First-principles data

Formula  Space group  System  Functional  Remark  Result
wurtzite AlN  P63mc  Zn on Al's site next to interstitial H, net spin 0 μB at charge 0 and 1 μB at charge -1, in a metastable form at charge 0  DD-r2SCAN  one charge is never the lowest (negative U); such values missed their lab check  vertical electron photoionization energy of the defect in charge state -1 5.35 eV; E_em^vert (h⁺ capture, initial q = -1) 1.30 eV
Ti-O bond breaking by acid hydrolysis (H3O⁺, aqueous) in the TiF3-OTi(OH)3 cluster model of TiO2  -  hydrolytic pathway, 1 M etchant, 3 added explicit waters  B3LYP-D4/C-PCM  this method missed its lab check; the metal has fewer neighbors than in many solids, so may react far more easily than its film; the metal may hold too few waters; ωB97M-V's barriers on metals are below measured ones; forms with a further bridge, which can be much lower, were left out  Gibbs free energy increase at 25 °C between the two points that define the ωB97M-V barrier 41.8 kJ/mol
silylation channel of the gas-phase VCl4 + SiH4 reaction leading to V(SiH3)Cl3 + HCl  -  -  ωB97X-D3(BJ)  -  ΔS of reaction at 1 bar and 298 K 21.8 J/(mol K); zero-point energy difference (products minus reactants) -3.3 kJ/mol
bare tetragonal SrTiO3(001), SrO-ended  -  ordered monolayer of the amine C18H39N (R-NH2 → RNH2*, R = octadecyl), grafting density 4.95 molecules/nm², 3 per simulation cell  rev-vdW-DF2  this kind of calculation missed its lab check; such changes were mostly too negative  Φ_coated − Φ_uncoated (step in E_vac at zero band bending) -0.53 eV
amorphous oxide of Ga and Zn in the atomic ratio 1:1  -  O atom (neighbours Ga at 1.91 Å (which has 4 O), Zn at 1.92 Å (4 O), Zn at 1.98 Å (4 O), Zn at 2.17 Å (4 O); 3.84 Å from the defect) at an O vacancy (charge 0; the missing O was bonded to 2 Ga and 1 Zn; nearest metals Ga at 1.5 Å, Ga at 1.7 Å, Ga at 3.5 Å, Ga at 3.6 Å and Zn at 3.6 Å)  r2SCAN ΔSCF  not checked against measurements; a learned potential made the glass; includes a lasting rearrangement of the glass  O 1s core-level binding energy shift relative to the O average in the defect-free film -0.22 eV
otherwise clean GaN(10-10)  -  reaction GaCl3(g) + NH2* → NH(GaCl2)* + HCl(g) (exchange with a surface group; the two bonds swap partners) at a surface Ga atom, a neighbouring N bears H, 1.32 nm² cell  rev-vdW-DF2//r2SCAN+rVV10  not checked against measurements; the saddle covers only part of the step  E_a from the adsorbed state 1.73 eV; apparent activation energy (TS relative to the separated reactants) -0.80 eV
InGaZnO4 (space group R3m) doped with 1.4×10²¹ cm⁻³ Ta on 11.1% of the Zn sites  -  crystal with separate Ga and Zn layers, neutral dopants in a periodic supercell, undoped r2SCAN lattice parameters, C_s site symmetry, without SOC  DFT-r2SCAN  the same calculation in HSE06 missed its lab check; another form is close in energy, and other methods may prefer it  Fermi energy measured from the top of the valence band 3.695 eV; upward shift of the absorption onset energy 1.951 eV; optical (conductivity) effective mass of electrons 0.636 mₑ; intraband plasma frequency 2.43 eV
cubic diamond (C)  -  Mg_C–Sn_C pair, lowest-energy configuration for each charge state  DD-r2SCAN  -  E(+1/0) - E_VBM 0.89 eV; linear pressure coefficient of ε(+1/0) − E_VBM 2 meV/GPa; d(E_C − E_T)/dp, +1/0 level 4 meV/GPa
orthorhombic lanthanum rhodium germanide (La3Rh4Ge4)  #71  structure optimized with r2SCAN, axes chosen so that c > b > a  DFT-PBEsol  -  product of bulk resistivity and electron mean free path for current along a, with constant mean free path 16.5 ×10⁻¹⁶ Ω m²; resistivity–mean free path product for transport along b, constant-λ approximation 20.2 ×10⁻¹⁶ Ω m²; ρλ along the c axis at constant λ 42.8 ×10⁻¹⁶ Ω m²; resistivity-mean free path product ρλ in the constant-λ approximation (from the orientationally averaged conductivity) 22.5 ×10⁻¹⁶ Ω m²
Si(100)-(2×1) slab fully H-capped at the dimers, one H per dimer atom  -  etch step (*Si)SiBr3 + Br(g) → *Si• + SiBr4(g) (Br• breaking the last Si-Si back bond; once the site has reacted with 2 HBr), 1.18 nm² surface cell  r2SCAN+rVV10  without the halogen atom's spin-orbit coupling  zero-point energy correction to the transition-state energy, relative to the separated reactants -0.01 eV; zero-point vibrational energy correction to the adsorption energy before reaction 0 eV; ΔE_ZPE for the reaction, from isolated reactants to isolated products 0.00 eV
fcc Ir Σ7(321)[-111] symmetric tilt GB with O solute  -  on Ir sites, solute coverage 1.21 atoms/nm²  LAK + Landauer transport  the same calculation in r2SCAN missed its lab check on pure metals' clean boundaries; may not be converged  added area-specific resistance vs. the undoped boundary 0.031 fΩ m²; ASR (area-specific resistance) 0.848 fΩ m²; ⟨R⟩, average electron reflection probability 62.6 %; specific Landauer conductance (per unit area) 0.7380 ×10¹⁵ S/m²
product complex of the gas-phase ligand exchange Zr(N(CH3)2)4 + AlCl3 → Zr(N(CH3)2)3Cl + Al(N(CH3)2)Cl2  -  spin-zero state  ωB97X-D3(BJ)  -  Al–N distance (bond formed in the reaction) 1.89 Å; MBO of the Al–N bond that forms in the reaction 0.74
reaction Rh(C2H4)2Cp(g) + 5/2 N2H4(g) → Rh(s) + 2 C2H4(g) + 5 HCN(g) + 5 H2(g)  -  -  r2SCAN+rVV10//rev-vdW-DF2  this method missed its lab check, putting depositions too far uphill  reaction energy (electronic) 6.52 eV; reaction free energy ΔG(T = 200 °C, p_i = 1 bar for each gas) -0.83 eV; reaction free energy ΔG(T = 300 °C, p_i = 1 bar for each gas) -2.05 eV; reaction free energy ΔG(T = 400 °C, p_i = 1 bar for each gas) -3.28 eV
amorphous oxide of In and Ga in the atomic ratio 1:5  -  O atom (neighbours Ga at 1.84 Å (which has 5 O), Ga at 1.87 Å (4 O), Ga at 1.97 Å (6 O)), melt-quench model no. 8, without defects, 1 eV smearing, energy calibration from the experimental ZnO peak position  LAK with a full core hole on r2SCAN geometries  not checked against measurements; a learned potential made the glass  cross section at the 1st of 2 maxima in the O K-edge NEXAFS spectrum 1.63 Mb; O K-edge absorption cross section at the 2nd of 2 peaks 0.94 Mb
4H-SiC  -  Ti_Si–N_i pair, 4H, Si(k) site, q = +2, S = 1/2, approx. Cs symmetry  r2SCAN on HSE06 geometries  -  total spin-up minus spin-down population of the C atoms 0.34 electrons; total spin-up minus spin-down population of the N atoms 0.49 electrons; total spin-up minus spin-down population of the Si atoms 0.17 electrons; total spin-up minus spin-down population of the Ti atoms 0.00 electrons
β-Si3N4(0001) with 6.0 NH2 and 6.0 NH per nm²  -  reaction Si-N-H* + TaCl5 → Si-N-TaCl4* + HCl (next cycle's ligand exchange; following N-H* + SiCl4 → N-SiCl3* + HCl and then N-SiCl3* + NH3 → N-SiCl2(NH2)* + HCl and then N-SiCl2(NH2)* + NH3 → N-SiCl(NH2)2* + HCl and then N-SiCl(NH2)2* + NH3 → N-Si(NH2)3* + HCl; the grafted Si is bonded to one NH of the surface), 1.50 nm² cell  HSE06-D3(BJ)//r2SCAN+rVV10  r2SCAN+rVV10 missed its lab check on barriers; a higher saddle may lie on the way  activation energy E_a measured from the adsorbed state 1.04 eV; ΔE‡ relative to separated reactants -0.88 eV; reverse activation barrier from an intermediate 0.41 eV; overall barrier E_b (biggest climb from any state to a downstream state, up to and including desorption) 1.12 eV
a-C:H with 36 at.% H (modeled as C96H54)  -  reaction C=C + HBr → C(Br)-CH of one molecule with one C=C bond, at one 1.34 Å bond picked as typical, with the attacked C bonded to 1 H and 2 C, and the double bond's other C to 3 C at angles of 114° and 123° to the bond, in the product  r2SCAN+rVV10  the glass is a bond-switching model  distance from the attacked C to the double bond's other C 1.54 Å; r(C_attacked–Br_molecule) 1.99 Å; distance of the transferred hydrogen atom from the molecule's bromine atom 2.21 Å; distance from the double bond's other C to the transferred H 1.08 Å
a-Al2O3/a-InGa3Zn2O8 stack  -  O atom (bonded to 3 Al at 1.78 to 1.83 Å; 4.1 Å from the defect's centre; 2.2 Å into the amorphous Al2O3 from the interface) at Sn on Ga's site with added H (charge 0; 1.1 Å into the amorphous InGa3Zn2O8 from the interface) in a stack  r2SCAN ΔSCF on HSE06 geometries  atoms' shifts narrowly missed their lab check; one small model of the interface  O 1s BE shift (reference: mean peak position inside the amorphous Al2O3, defect absent) 0.19 eV
Ti-doped Zn2SnO4 (P4122), 6.25% Ti_Zn, 1.5×10²¹ cm⁻³  -  periodic supercell, dopant charge state q = 0, site next to 6 O, undoped r2SCAN cell parameters, site point group 2, SOC not included  HSE06 on r2SCAN geometries  not checked against measurements  computed undoped band-gap energy E_g0 3.226 eV
bare (110) face of rutile TiO2  -  reaction N2H4 → NHNH2* + H* (dissociative adsorption), 1.15 nm² surface cell  HSE06-D3(BJ)//r2SCAN+rVV10  not checked against measurements; sensitive to the slab's thickness  adsorption energy of the reactant before it reacts (negative values mean binding) -1.92 eV; reaction energy relative to the separated reactants -1.48 eV
Pd diffusion along the coincidence interface of Cu(111) with Si-terminated 3C-SiC(111)  -  matched at 13:9 surface cells, rotated by 13.9°, SiC strained by -1.4% and -1.4%  RPBE  the same calculation in r2SCAN missed its lab check; an idealized interface  activation energy Q for diffusion parallel to [-101], incl. any defect formation 1.64 eV; activation energy Q for diffusion parallel to [1-21], incl. any defect formation 1.64 eV; activation energy in the easiest direction minus the bulk value -0.19 eV; activation energy of the triple product sδD_gb minus that of bulk diffusion (easiest direction) -0.45 eV
reaction Cu(CF2C(O)CHC(CF3)O)(cod)* → Cu(CF2C(O)CHC(CF3)O)* + cod* on Al/Cu-terminated η2-CuAl(001) (axes b < c < a)  -  cod: 1,5-cyclooctadiene  harmonic transition-state theory on optB88-vdW//rev-vdW-DF2  the same calculation in rev-vdW-DF2 missed its lab check on barriers; only an estimate, as no saddle converged  200 °C forward rate constant, log10(k/s⁻¹) 3.1; 300 °C forward rate constant, log10(k/s⁻¹) 4.8; 400 °C forward rate constant, log10(k/s⁻¹) 6.1; 300 °C reverse rate constant per site at unit coverages, log10(k/s⁻¹) 1.2
α-In2Se3-type monolayer of Al2Se3 in its polar form  -  the polar form is taken with its fourfold metal below and sixfold above, in an applied vertical field D/ε0, positive upward, atoms held fixed, steps are vacuum above minus below, without the applied field's own drop  DFT (LDA)  not checked against measurements  potential step under an external out-of-plane electric field of 2 V/nm -215.7 mV
sinoite (Si2N2O)  -  Al_Si–B_Si pair, lowest-energy configuration for each charge state  DD-r2SCAN  the supercell may bias an open shell's anisotropy; not checked against measurements  P_min (q = 0), lowest principal value of the elastic dipole tensor P_ij (P > 0 for expansion) -5.5 eV; middle principal value of the elastic dipole tensor P_ij at q = 0 (positive = expands the crystal) 0.1 eV; maximum eigenvalue of the elastic dipole tensor P_ij for q = 0 (positive = expansive) 0.7 eV